| compound | space group | system | functional | remark | result |
|---|---|---|---|---|---|
| C | Fd-3m | Br on C's site | G₀W₀@r²SCAN + r²SCAN relaxation energies | the host's gap may be too narrow; not converged with the cell's size; not checked against measurements | (+/0) charge transition level above the VBM 3.33 eV |
| Cl adatom on a freestanding 1T-phase SnS<sub>2</sub> monolayer | - | - | rev-vdW-DF2 | one charge is never the lowest in HSE06 (negative U); such values missed their lab check | (+/0) charge transition level above the VBM 1.03 eV; (+/0) charge transition level below the CBM 0.46 eV; vacuum-referenced (+1/0) charge transition level -5.92 eV; (0/−) charge transition level above the VBM 1.24 eV; (0/−) charge transition level below the CBM 0.24 eV; vacuum-referenced (0/-1) charge transition level -5.70 eV |